PET-OMat-S (machine-learned potential) gives triclinic IrRu5Ti8 (space group P1, No. 1) a polycrystalline transverse sound velocity of 3.159 km/s and a θ_D from elastic constants of 427.0 K.